First-principles data

formula & space group & case & method & remark & result \\
\hline
single gas-phase pair of neutral F and Tl atoms & - & lowest-energy electronic solution found, vs. two non-interacting atoms & scalar-relativistic CCSD(T) & not checked against measurements; lacks spin-orbit coupling, which matters here & interatomic potential at 1.5 Å 2.744 eV; interatomic potential at 1.6 Å -0.790 eV; interatomic potential at 1.8 Å -4.162 eV \\
pseudomorphic Mg on Ta(100) & - & 2 monolayers & r²SCAN+rVV10 & - & surface work function 3.62 eV; shortest distance between the first layer and substrate Ta atoms 3.00 Å; abs(μ$_{spin}$) per atom (Hirshfeld, top layer) 0.00 μB \\
the gas-phase dissociation NiPr2⁺ (rearranged) → (CH3)2CHNC(CH3)2 + H⁺ & - & parent molecule: diisopropylaminyl radical & ωB97M-V//ωB97X-D3(BJ) & not checked against measurements & dissociation energy (T = 0 K) 9.55 eV \\
alpha-quartz silicon dioxide & - & interstitial Pt, q = 0 & r²SCAN & - & net atomic charge from Bader analysis for one O atom 3.7 Å from the center of the defect -1.62 e \\
gas-phase reaction PbH4 → PbH2 + H2 & - & - & ωB97M(2)//PBE0-D3(BJ) & not checked against measurements & ΔrH(298 K) -14.2 kJ/mol \\
3C-SiC & F-43m & Ir on C's site, charge +1, no free-carrier scattering & HSE06 (partly with r²SCAN force constants) + T-matrix and Boltzmann transport & the same calculation in r2SCAN missed its lab check on dopants that give free carriers; the defect's scattering is probably a little low; from a small supercell, whose images affect the defect strongly & defect concentration for a 10% reduction in lattice thermal conductivity at room temperature 2.7e+18 cm⁻³; defect concentration for a 50% reduction in lattice thermal conductivity at room temperature 3.8e+19 cm⁻³ \\
a-HfO$_2$ with a surface OH coverage of 6.7 per nm² & - & reaction O-H* + Hf(OtBu)4 → O-Hf(OtBu)3* + tBuOH (Hf(OtBu)4 = tetrakis(tert-butoxo)hafnium) at a full inhibitor layer of bis(dimethylamino)dimethylsilane (bound by SiMe2(NMe2)2 + H* → SiC4H12N* + C2H7N; 1.7 per nm²), less one molecule per cell,, 1.19 nm² surface unit cell & ωB97M-V//r²SCAN+rVV10 & not checked against measurements; one patch of a glass that a learned potential made & TS energy relative to separated reactants -1.16 eV; transition-state energy difference between the inhibited and uninhibited surfaces (inhibited − uninhibited, each at its best site) 0.96 eV; reaction energy from the separated reactants to the adsorbed products -1.67 eV; reaction energy between isolated reactants and isolated products -1.19 eV \\
clean Cu(111) & - & ordered monolayer of the thiol C18H38S (R-SH → RS* + ½ H2, R = octadecyl), 1-molecule cell, 3.64 molecules/nm² & rev-vdW-DF2 & this kind of calculation missed its lab check; without the metal adatoms that real thiolates bind; such tilts were far too large & off-normal tilt of the molecular chains 53 deg \\
CrB-type PdZr & - & geometry optimized at the r²SCAN level, axis convention a < c < b & HSE06 + Boltzmann transport with a constant relaxation time & the same calculation in r2SCAN missed its lab check on Hall coefficients for a constant mean free path; the lattice has imaginary phonons at 295 K in one or more functionals & ordinary low-field Hall coefficient R$_H$ for B ∥ a at 295 K (negative for electrons) -8.02 ×10⁻¹⁰ m³/C; ordinary Hall coefficient for B ∥ b and ω$_{cτ}$ ≪ 1 at 295 K (R$_H$ < 0 for electrons) -0.543 ×10⁻¹⁰ m³/C; ordinary Hall resistivity per unit field ρ$_H$/B at 295 K for weak B along c (negative for electron-like conduction) -5.21 ×10⁻¹⁰ m³/C; directionally averaged low-field Hall coefficient R$_0$ at T = 295 K -4.59 ×10⁻¹⁰ m³/C \\
gaseous SiH2(NEt2) & - & name: (diethylamido)dihydridosilicon & ωB97X-D3(BJ) & - & ZPE correction 4.250 eV \\
single gas-phase pair of neutral Be and Ar atoms & - & pair potential normalized to the Coulomb repulsion of the bare nuclei, lowest electronic state obtained & scalar-relativistic r²SCAN & not checked against measurements & screening function φ(0.07 Å) 0.630; screening function φ(0.1 Å) 0.535; screening function φ(0.125 Å) 0.472; screening function φ(0.15 Å) 0.421; screening function φ(0.2 Å) 0.344; screening function φ(0.25 Å) 0.285 \\
W (wolfram) & No. 229 & one iodine atom captured by a single vacancy, exposed to I2 gas at 1 bar, equilibrium vacancy population, compound formation suppressed & r²SCAN & not checked against measurements & log10 of the iodine solubility (atoms per host atom) at 100 °C -76.4; log10 of the iodine solubility (atoms per host atom) at 400 °C -44.5; log10 of the iodine solubility (atoms per host atom) at 800 °C -29.7 \\
tetragonal (P42/nmc) Hf0.5Zr0.5O2 with Sc on 3.12% of the cation sites and Ta on 3.12% of the cation sites & - & stress-free, one quasi-random Hf15Zr15ScTaO64 cell & r²SCAN+rVV10 & this method missed its lab check & energy relative to the polar orthorhombic Pca2_1 phase 54.2 meV per formula unit \\
InP (indium(III) phosphide) & - & O at the P position, net charge +1 per defect, number density 1 x 10^20/cm^3, scattering by free charge carriers excluded & HSE06 (partly with r²SCAN force constants) + T-matrix and Boltzmann transport & the same calculation in r2SCAN missed its lab check on dopants that give free carriers; the defect's scattering is probably a little low; the change in the bonds probably reaches beyond the atoms calculated & drop in κ$_{lat}$ at room temperature 36 %; excess thermal resistivity at room temperature 7.9 m K/kW \\
In-Ga-Zn oxide (amorphous, 2:1:1 metal atomic ratio) & - & O atom (bonded to 2 In and 2 Zn; 2.51 Å from the defect) at an O vacancy holding two H (charge +2; as one H on metal and a hydroxyl; the missing O was bonded to 1 In, 1 Ga and 2 Zn; nearest metals In at 1.8 Å, Zn at 2.0 Å, Zn at 2.2 Å, Ga at 2.4 Å and Zn at 3.6 Å) & HSE06 on r²SCAN geometries & such values missed their lab check; a learned potential made the glass & ¹⁷O quadrupolar coupling constant C_Q -2.65 MHz \\
gas-phase dissociative electron attachment e⁻ + NEtMe2 → (CH3)2NCHCH3 + H⁻ & - & parent molecule: ethyldimethylamine & r²SCAN-D4//ωB97X-D3(BJ) & not checked against measurements & reaction threshold energy from thermochemistry at 0 K 2.96 eV \\
(Zn, Zr)-codoped w-AlN with Zn on 8.33% and Zr on 8.33% of cation sites & - & (0001) thin film under +2% biaxial strain, one quasirandom Al$_{40}$Zn$_4$Zr$_4$N$_{48}$ supercell, monodomain state & LDA & the same calculation in r2SCAN+rVV10 missed its lab check & effective piezoelectric coefficient d$_{33}$,f of a clamped film along the film normal 9.78 pm/V \\
Al$_3$Sc (scandium trialuminide) & No. 221 & free-standing (111) nanofilm (thickness 2.36 nm), 10-layer slab at 300 K, current in the [10$\bar{1}$] direction & r²SCAN & not checked against measurements & conductance per unit width in the ballistic limit (Fermi energy shifted by -0.2 eV) 12.4 G₀/nm; conductance per unit width in the ballistic limit (Fermi energy shifted by -0.1 eV) 12.0 G₀/nm; conductance per unit width in the ballistic limit (Fermi energy shifted by +0.1 eV) 11.0 G₀/nm; conductance per unit width in the ballistic limit (Fermi energy shifted by +0.2 eV) 10.1 G₀/nm \\
InGaZnO$_4$ quenched into the amorphous state at 270 K ps⁻¹ & - & In atom (neighbours O at 2.08, 2.11, 2.13 and 2.48 Å; H at 1.85 Å; nearest metal Ga at 3.03 Å; 1.85 Å from the defect) at an O vacancy holding one H (charge -1; as H on metal; the missing O was bonded to 2 In and 1 Ga; nearest metals Ga at 1.6 Å, In at 2.1 Å, In at 2.7 Å, Ga at 3.5 Å and Ga at 3.6 Å) & LAK ΔSCF on r²SCAN geometries & not checked against measurements; a learned potential made the glass; it may ionize in a larger cell; metals trap two of the electrons, and in HSE06 such forms are almost never as stable as charge +1; without the cell's charged background, about 0.2 eV higher per unit of positive charge & In 3d binding energy relative to the average for indium in the defect-free film -0.05 eV \\
In-Ga-Zn oxide (amorphous, 1:3:6 metal atomic ratio) & - & O vacancy (charge +1; the missing O was bonded to 1 Ga and 3 Zn; nearest metals Zn at 2.1 Å, Zn at 2.2 Å, Zn at 2.5 Å, Ga at 2.5 Å and Ga at 3.1 Å) & LAK on r²SCAN geometries & not checked against measurements; a learned potential made the glass; this form is never the stable one in HSE06 & root-mean-square width of the entire electron spin resonance spectrum arising from indium, gallium and hydrogen hyperfine interactions 48.1 mT; standard deviation of the full EPR spectrum due to In, Ga and H hyperfine splittings excluding the largest-contributing nucleus 27.0 mT; spin participation number divided by the number of atoms in the cell (N ≈ 150) 0.054 \\
shorted ferroelectric capacitor with P4mm PbTiO$_3$(001) meeting the terminal Rh plane of RhAl(001) at both interfaces & - & 16 cation planes thick, ending in TiO2 below and PbO above, CsCl-type RhAl strained to fit the film, abrupt single-domain model, polarized away from the top interface & r²SCAN+rVV10 & not checked against measurements; the electrode is strained by up to 7.8%; carriers spilled into the film in r2SCAN+rVV10, so barriers and fields reflect a pinned band edge, not the interface & out-of-plane polarisation P$_⊥$ (film-centre structure, zero field) 72.7 μC/cm2; electric displacement field at the center of the film 70.4 μC/cm2 \\
GaN (gallium(III) nitride) & - & complex formed by Si at the Ga position and a missing Ga atom, charge 0, spin 1, about C1 symmetry, nucleus: Ga with 4 N at 1.93 to 1.95 Å, 1.93 Å from the atom with the most spin & DD-PBE0 on HSE06 geometries & the ground state is unsure; the isotropic part lacks core polarization & ⁶⁹Ga isotropic hyperfine coupling -46.1 MHz; ⁶⁹Ga anisotropic hyperfine parameter b (A∥ = a + 2b) 1.77 MHz \\
In-Ga-Zn oxide (amorphous, 1:1:2 metal atomic ratio) & - & In atom (with a share of the trapped electrons; neighbours O at 2.14, 2.14 and 2.29 Å; nearest metal Zn at 2.63 Å; 3.89 Å from the defect) at interstitial H (charge -1; as a hydroxyl; nearest metals Zn at 2.3 Å, Zn at 2.4 Å, In at 2.5 Å, Zn at 2.8 Å and Zn at 3.1 Å) & r²SCAN ΔSCF & not checked against measurements; a learned potential made the glass; metals trap two of the electrons, and in HSE06 such forms are almost never as stable as charge +1; without the cell's charged background, about 0.2 eV higher per unit of positive charge & In 3d binding energy relative to the average for indium in the defect-free film -0.25 eV \\
[Cu(H$_2$PO$_2$)(H$_2$O)$_5$]⁺(aq) & - & octahedral, doublet, ligand bound by 1 O; ligand, in any protonation state: hypophosphite & ωB97M-V/SMD//B3LYP-D4 with no outer waters & - & q$_{IAO}$(Cu) 1.45 e; IAO fragment charge of the H$_2$PO$_2$ ligand -0.74 e; mean IAO charge of the aqua ligands 0.06 e; max q$_{IAO}$(H) 0.440 e; unpaired spin population on the Cu atom 0.80 \\
otherwise hydrogen-covered silicon (111) surface & - & reaction GeH4(g) → GeH3* + H* (dissociative adsorption) at two neighbouring top atoms (bare Si and bare Si), surface cell area 1.15 nm² & RPBE//r²SCAN+rVV10 & not checked against measurements & E$_{ads}$ of the unreacted molecule (negative = bound) 0.02 eV; reaction energy ΔE, separated reactants → product -2.17 eV \\
H abstraction from HCOOH* by Me-amd* yielding HCOO* and HMe-amd* on the (0001) surface of ruthenium & - & HMe-amd: N,N'-dimethylacetamidine, Me-amd: N,N'-dimethylacetamidinate & rev-vdW-DF2 & this method missed its lab check & E$_a$ relative to separately adsorbed reactants 0.20 eV \\
Al occupying Ru sites at an asymmetric grain boundary in CsCl-type RuAl (Σ = 27, misorientation 35.4°, boundary planes (1 $\bar{4}$ 1) and ($\bar{1}$1 $\bar{4}$ 5)) & - & 7.06 antisites per square nanometer, most stable of the structures examined & r²SCAN & not checked against measurements; a lower structure may exist; may depend on the cell's size & ⟨E$_{seg}$⟩ per antisite atom (bulk RuAl substitutional reference, negative if bound) -0.73 eV \\
amorphous gallium-zinc oxide (5:1 Ga:Zn) & - & O atom (neighbours Ga at 1.86 Å (which has 3 O), Ga at 1.96 Å (5 O), Ga at 2.05 Å (6 O), Ga at 2.19 Å (5 O); 2.83 Å from the defect) at an O vacancy (charge +1; the missing O was bonded to 3 Ga; nearest metals Ga at 1.8 Å, Ga at 2.0 Å, Ga at 2.3 Å, Ga at 3.2 Å and Ga at 3.7 Å) & LAK on r²SCAN geometries & not checked against measurements; a learned potential made the glass; this form is never the stable one in HSE06 & isotropic ¹⁷O hyperfine constant a$_{iso}$ -64.7 MHz; smallest-magnitude principal value of the ¹⁷O hyperfine tensor -55.3 MHz; intermediate-magnitude principal component of the oxygen-17 hyperfine interaction -55.4 MHz; largest-magnitude ¹⁷O A-tensor principal component -83.5 MHz \\
In-Ga-Zn oxide (amorphous, 1:1:4 metal atomic ratio) & - & O atom (neighbours Zn at 1.95 Å (which has 4 O), Zn at 1.97 Å (4 O), Zn at 1.99 Å (2 O), Zn at 2.01 Å (3 O); 2.48 Å from the defect) at an O vacancy holding one H (charge -1; as H on metal; the missing O was bonded to 1 In and 3 Zn; nearest metals Zn at 1.6 Å, Zn at 1.8 Å, In at 2.0 Å, Zn at 2.1 Å and Zn at 3.5 Å) & r²SCAN & such values missed their lab check; a learned potential made the glass; it may ionize in a larger cell; metals trap two of the electrons, and in HSE06 such forms are almost never as stable as charge +1 & ¹⁷O quadrupolar coupling constant C_Q -2.46 MHz; quadrupole asymmetry parameter η 0.57 \\
HfSiO$_4$ (hafnium orthosilicate) & No. 141 & interstitial Na, ground-state configuration along the migration path & r²SCAN & not checked against measurements & lowest principal value of the defect elastic dipole, q = +1, Fermi energy at the valence-band maximum (expansion positive) 3.5 eV; intermediate principal value of the force dipole tensor (elastic dipole, positive for dilation of the crystal) in the +1 charge state, E$_F$ at the valence band top 10.6 eV; P$_1$ in the +1 charge state for E$_F$ = E$_v$ (elastic dipole principal values ordered P$_1$ ≥ P$_2$ ≥ P$_3$, positive for dilatation of the crystal) 17.3 eV \\
gaseous BHI & - & name: hydridoiodoboron & ωB97M-V//ωB97X-D3(BJ) & - & cation energy change on optimisation from the neutral molecule's geometry -1.06 eV \\
cleavage of the SiFClI–F bond in gas-phase SiF$_2$ClI & - & - & ωB97M-V//ωB97X-D3(BJ) & not checked against measurements & energy required to break the bond at T = 0 K 6.62 eV \\